{"compound": "Ti2Pt2S3Se5", "space_group": "Pm", "system": "P substituting for S (site 3 of 3), 1 in 6", "method": "DFT (LDA)", "density of states within about 0.4 eV of the Fermi level [states/eV per atom]": 0.342}
{"compound": "orthorhombic Mg2NiGa8", "space_group": "Cmmm, no. 65", "system": "Cd-on-Ga substitution (site 2 of 3), on 1 of 24 sublattice sites", "method": "hybrid DFT (HSE06)", "density of states within about 0.4 eV of the Fermi level [states/eV per atom]": 0.302}
{"compound": "SrMg9Y2", "space_group": "R-3m", "system": "neutral Y vacancy, 48-atom cell", "method": "r2SCAN+SOC", "density of states within about 0.4 eV of the Fermi level [states/eV per atom]": 0.732}
{"compound": "rhombohedral Ti2Pt3Zn2", "space_group": "R-3m, no. 166", "system": "Ga-on-Zn substitution, on 1 of 8 sublattice sites", "method": "DFT (PBEsol)", "density of states within about 0.4 eV of the Fermi level [states/eV per atom]": 0.588}
{"compound": "Ni7Ge", "space_group": "P-6m2", "system": "Co substituting for Ni (site 1 of 3), 7.14% Co", "method": "AM05", "density of states within about 0.4 eV of the Fermi level [states/eV per atom]": 1.304, "spin polarisation near the Fermi level [%]": -40.70, "net spin moment of the cell [μB]": 6.231, "largest spin moment on one atom [μB]": 1.772}
{"compound": "tetragonal Ca2PtPd3Al4", "space_group": "P-4m2, no. 115", "system": "neutral Pd antisite on the Pt site, simulation box of 40 atoms", "method": "r2SCAN+rVV10", "density of states within about 0.4 eV of the Fermi level [states/eV per atom]": 0.453}
{"compound": "tetragonal ScRuRh2B", "space_group": "P4/mmm, no. 123", "system": "neutral H at an interstitial site, simulation box of 30 atoms", "method": "DFT (PBEsol)", "density of states within about 0.4 eV of the Fermi level [states/eV per atom]": 0.550}
{"compound": "monoclinic Sr3Au2Rh2Ge4", "space_group": "C2/m, no. 12", "method": "TM", "density of states within about 0.4 eV of the Fermi level [states/eV per atom]": 0.469}